Si(100)(2×1) with 0.5 ML OH and 0.5 ML H paired on each dimer, with OH confined to one side of the row, surface O atom (bonded to H and Si, and to Hf of the adsorbate; donating an H bond to O; level with the adsorbate-free surface's top heavy atom) beside intact adsorbed HfI4, adsorbed at a surface density of 0.85 × 10¹⁴ per cm² by PBEsol ΔSCF on r2SCAN+rVV10 geometries (remark: its lab check passed, but had no case like this) → EB(O 1s) (adsorbate-free surface E_vac = 0, calibrated to one experimental line) 537.32 eV
clean (001)-oriented C54 TiSi2 surface, O atom (bonded to H and C, and to Ti of the surface) of intact adsorbed iPrOH, adsorbed at a surface density of 0.64 × 10¹⁴ per cm² by r2SCAN ΔSCF on r2SCAN+rVV10 geometries (remark: its lab check passed, but had no case like this; the thin slab distorts; the surface is metastable, as it has a lower form) → O 1s binding energy (referenced to the Fermi level, calibrated to one measured line) 534.11 eV
aminated m-HfO2(001) (3.8 μ-NH2 nm⁻², 3.8 μ-OH nm⁻²), surface O atom (bonded to 3 Hf; 1.8 Å below the surface's top heavy atom; one of 4 alike) by HSE06 ΔSCF on r2SCAN+rVV10 geometries (remark: its lab check passed, but had no case like this; the surface is metastable, as it has a lower form) → O 1s core-electron binding energy (CEBE) relative to vacuum after calibration to a single measured line 534.56 eV, binding energy offset of the oxygen 1s photoemission peak from the substrate's own peak -0.14 eV
amorphous SiO2 with a surface OH density of 4.1 nm⁻², surface O atom (bonded to H and Si, and to B of the adsorbate; donating an H bond to O; 0.2 Å below the adsorbate-free surface's top heavy atom) beside intact adsorbed BCl3, adsorbed at a surface density of 0.69 × 10¹⁴ per cm² by r2SCAN ΔSCF on r2SCAN+rVV10 geometries (remark: its lab check passed, but had no case like this; one small patch, and a learned potential made the glass; the surface is metastable, as it has a lower form) → EB(O 1s) (adsorbate-free surface E_vac = 0, calibrated to one experimental line) 539.69 eV, binding energy offset of the oxygen 1s photoemission peak from the substrate's own peak 1.48 eV, O 1s XPS shift due to initial-state effects, measured from the substrate's own peak 1.44 eV, final-state contribution to the O 1s core-level shift relative to the substrate peak 0.04 eV
bare a-InGaZnO4 surface, surface O atom (bonded to Ga and In, and to Mg of the adsorbate; 0.1 Å below the adsorbate-free surface's top heavy atom) beside intact adsorbed MgCp2, adsorbed at a surface density of 0.86 × 10¹⁴ per cm² by r2SCAN ΔSCF on r2SCAN+rVV10 geometries (remark: its lab check passed, but had no case like this; one small patch, and a learned potential made the glass; partly dissociated, with a bond stretched by over 18%; at best metastable, as a reacted form is lower) → EB(O 1s) (adsorbate-free surface E_vac = 0, calibrated to one experimental line) 536.23 eV, binding energy offset of the oxygen 1s photoemission peak from the substrate's own peak 0.19 eV, O 1s XPS shift due to initial-state effects, measured from the substrate's own peak -0.10 eV, final-state contribution to the O 1s core-level shift relative to the substrate peak 0.29 eV
clean TiN(100), O atom (in OH; bonded to H, and to Ti of the surface; donating an H bond to O) of reacted MeSO3H (split into CH3O2S (on Ti) and OH (on Ti)), adsorbed at a surface density of 0.86 × 10¹⁴ per cm² by PBEsol ΔSCF on r2SCAN+rVV10 geometries (remark: its lab check passed, but had no case like this; other products may be lower) → O 1s binding energy (referenced to the Fermi level, calibrated to one measured line) 530.81 eV
(0001) face of ruthenium with 25% of its hcp hollows filled by oxygen in a 2×2 superstructure, O atom (in O2Ru; bonded to Ru) of reacted RuO4 (split into O2Ru (on Ru) and 2 × O (on Ru)), adsorbed at a surface density of 0.99 × 10¹⁴ per cm² by RPBE ΔSCF on r2SCAN+rVV10 geometries (remark: its lab check passed, but had no case like this; other products may be lower) → O 1s binding energy (referenced to the Fermi level, calibrated to one measured line) 529.54 eV
a-Al2O3 (7.2 F/nm²), surface O atom (bonded to Al, and to Ti of the adsorbate; 0.4 Å above the adsorbate-free surface's top heavy atom) beside intact adsorbed TiCl4, adsorbed at a surface density of 0.90 × 10¹⁴ per cm² by PBEsol ΔSCF on r2SCAN+rVV10 geometries (remark: its lab check passed, but had no case like this; one small patch, and a learned potential made the glass; the surface is metastable, as it has a lower form; partly dissociated, with a bond stretched by over 18%; a bond of the surface opens) → EB(O 1s) (adsorbate-free surface E_vac = 0, calibrated to one experimental line) 537.28 eV, binding energy offset of the oxygen 1s photoemission peak from the substrate's own peak -0.46 eV
hydroxylated wurtzite ZnO(0001) surface with 5.6 OH per nm² in bridge sites, surface O atom (bonded to 3 Zn, and to Zn of the adsorbate; 0.1 Å below the adsorbate-free surface's top heavy atom) beside the adsorbed product of the step O-ZnEt* + O3 → O-Zn(OOOEt)* (earlier: ZnEt2 binds at O-H and loses Et as C2H6), adsorbed at a surface density of 0.92 × 10¹⁴ per cm² by r2SCAN ΔSCF on r2SCAN+rVV10 geometries (remark: its lab check passed, but had no case like this; the slab has an unscreened polarization field; the slab's own field lowers the top's lines by roughly 0.2 eV against the substrate's; the product may have lower forms) → EB(O 1s) (adsorbate-free surface E_vac = 0, calibrated to one experimental line) 532.78 eV, binding energy offset of the oxygen 1s photoemission peak from the substrate's own peak -0.50 eV, O 1s XPS shift due to initial-state effects, measured from the substrate's own peak -0.47 eV
gaseous tetraethoxotitanium (Ti(OEt)4), O atom (bonded to C and Ti; one of 4 alike), isolated-molecule calculation by HSE06 ΔSCF on r2SCAN+rVV10 geometries → O 1s core-electron binding energy (CEBE) relative to vacuum after calibration to a single measured line 536.60 eV, O 1s binding energy shift relative to O bonded to 2 H in gas-phase H2O -3.30 eV
bare RuAl(110), O atom (bonded to W, and to Al and Ru of the surface) of intact adsorbed WOCl4, coverage 1.00 per nm² by RPBE ΔSCF on r2SCAN+rVV10 geometries (remark: its lab check passed, but had no case like this; at best metastable, as a reacted form is lower) → O 1s binding energy (referenced to the Fermi level, calibrated to one measured line) 530.81 eV
Ir(111)-(2×2) with 0.25 ML of O in fcc sites, surface O atom (bonded to 3 Ir, and to Zr of the adsorbate; 0.2 Å above the adsorbate-free surface's top heavy atom) beside intact adsorbed ZrCp(NMe2)3, adsorbed at a surface density of 0.98 × 10¹⁴ per cm² by RPBE ΔSCF on r2SCAN+rVV10 geometries (remark: its lab check passed, but had no case like this) → O 1s binding energy (referenced to the Fermi level, calibrated to one measured line) 530.24 eV
monoclinic HfO2(010) between TiN(001) electrodes with 7.5 more O per nm², O atom (bonded to 2 Ti at 2.05 to 2.14 Å and 2 Hf at 2.17 to 2.18 Å; 2.1 Å into the monoclinic HfO2(010) from the electrode's outer plane) in a stack by PBEsol ΔSCF on r2SCAN geometries (remark: atoms' shifts narrowly missed their lab check; one small model of the interface; the oxide's binding energies are probably too high) → O 1s binding energy relative to the Fermi level, calibrated to one measured line 529.91 eV
Mo(110) with half a monolayer of O adsorbed at three-fold hollows in a (2×1) pattern, O atom (in C8H10O2Ru; bonded to C, and to 2 Mo of the surface) of reacted tricarbonyl(2,3-dimethylbutadiene)ruthenium (split into C8H10O2Ru (on Mo and O) and CO (on Mo)), adsorbed at a surface density of 0.89 × 10¹⁴ per cm² by RPBE ΔSCF on r2SCAN+rVV10 geometries (remark: its lab check passed, but had no case like this; other products may be lower) → O 1s binding energy (referenced to the Fermi level, calibrated to one measured line) 531.65 eV
bare W(110) slab, O atom (in ClMoO2; bonded to Mo, and to 2 W of the surface) of the adsorbed product of the step MoO2Cl2 → MoO2Cl* + Cl*, adsorbed at a surface density of 0.88 × 10¹⁴ per cm² by RPBE ΔSCF on r2SCAN+rVV10 geometries (remark: its lab check passed, but had no case like this; the product may have lower forms) → O 1s binding energy (referenced to the Fermi level, calibrated to one measured line) 530.66 eV